DFT results

compound	space group	case	theory	substitution energy E_sub [eV]
Zr4FeNi	I422, No. 97	Li-for-Ni substitution, 1 of 4 replaced	SevenNet-0 (machine-learned potential)	1.70